First-principles data

| formula | space group | system | functional | remark | result | lab value |
|---|---|---|---|---|---|---|
| WMoSe₂S₂ | P1 | - | LDA | - | electron band mass 0.63 mₑ | - |
| NbCuZn | P6̄m2 | at the lattice parameters of NbIrZn | r²SCAN | doubtful | ωp (basal plane) 2.998 eV | - |
| α-Bi₂O₃ | - | at p = 5 GPa | r²SCAN | - | wavenumber of the lowest-lying optical phonon at the Brillouin zone centre (negative if imaginary) 42.89 cm^-1; ε∞ (isotropic average) 6.314; directionally averaged long-wavelength refractive index 2.513 | Bi2O3 (P21/c) at ambient pressure: refractive index = 2.48 (at 580 nm) |
| Ni₂AuAl | P4/mmm | - | PBEsol | - | K0 193 GPa | - |
| NbRu₃Si₄ | R3 | - | PBEsol | - | average volume per atom 14 Å^3/atom | - |
| Rb₂CaZnF₆ | Fm3̄m | - | DD-RSH-CAM | - | calculated lowest direct bandgap 12.53 eV | - |
| Nb₃NiMo₄ | P4/mmm | - | HSE06 | - | electronic density of states near the Fermi level (within about 0.2 eV) 0.575 states/eV per atom | - |
| AuSbSe₂ | R3̄m | - | HSE06 | - | calculated band gap 0.6 eV | - |